Compound & Symmetry & System & Method & Remark & Result \\
\hline
Fe2PdMn6 & C2/m & biaxial ε_∥ = +0.8%, (001) plane & PBEsol+DMFT & not the ground state & maximum long-time d-shell magnetic moment in the paramagnetic phase 1.845 μ_B; max. d-shell μ_inst 2.681 μ_B; effective mass enhancement 2.684 \\
Nb4Al2CN & P-31m & - & r2SCAN & - & mean atomic volume 14.3 A^3/atom \\
RhPd5 & Cmmm & - & r2SCAN & - & Debye temperature Θ_D from the average sound velocity 293.2 K \\
Co2Rh4Ni5 & P-1 & - & PBEsol+DMFT & - & maximum long-time d-shell magnetic moment in the paramagnetic phase 1.077 μ_B; max. d-shell μ_inst 1.726 μ_B; effective mass enhancement 2.110 \\
LuPd5Al2 & I4/mmm & on the lattice of NpPd5Al2 & MVS & - & density of electronic states g(E) within roughly 0.2 eV on either side of the Fermi level 0.275 states/eV per atom \\
rhombohedral Lu6MoO12 & - & - & HSE06 & - & mean atomic volume 12.9 A^3/atom \\
SnCd2STe2 & Imm2 & - & HSE06 & - & calculated electronic band gap 0.00 eV \\
Cu2CdSiSe4 & Ama2 & - & MACE-MPA-0 (machine-learned potential) & - & lowest optical-branch frequency at the BZ center (negative for an imaginary mode) -80.60 cm^-1 \\